First-principles data

With PET-OMat-S (machine-learned potential), we obtain for Cu2AuTe6 (P-31m, no. 162) a volume of 24.8 Å³ per atom. Calculations on Hf2MnIn (P4/mmm, no. 123) with vdW-DF2 yield a volume of 20.2 Å³ per atom. With SOGGA, we obtain for BaAgZn6 (P4/mmm, no. 123) a volume of 19.6 Å³ per atom. Calculations on Zr3NbIn2C2 (P3m1, no. 156) with PBEsol yield a volume of 17.2 Å³ per atom.